| Compound | Space group | Case | Theory | Remark | Result | measured |
|---|---|---|---|---|---|---|
| 27R-SiC | R3m | -1% uniaxial strain along [0001] | EV93 | - | calculated band gap 2.2 eV | unstrained SiC (6H, P63mc): band gap 3.0 eV (300 K) |
| orthorhombic Zn2CdCaS4 | #38 | - | vdW-DF2 | - | lowest optical phonon at the zone centre (negative if imaginary) 48.53 cm⁻¹ | - |
| Ti2Li | I4/mmm | on the lattice of Ti2Ag | r²SCAN | - | calculated band gap 0.0 eV | - |
| monoclinic Zn2Pb2Se3Te | #5 | - | vdW-DF | - | mean electron mass 0.51 m_e | - |
| CaOBr | C2/m | - | rVV10 | - | calculated band gap 2.4 eV | - |
| tetragonal iron digermanide | #140 | - | HSE06 | doubtful | lowest optical phonon at the zone centre (negative if imaginary) 125.0 cm⁻¹ | - |
| triclinic GaRbGeBrCl5 | #1 | - | LDA | doubtful: the cell and its end members may not have kept one structure | energy of mixing from RbGaGeBr6 and RbGaGeCl6 in the P312 structure -4.956 meV/atom | - |
| 2H delafossite copper aluminum oxide | - | - | HSE06 | - | calculated smallest direct gap 3.951 eV | - |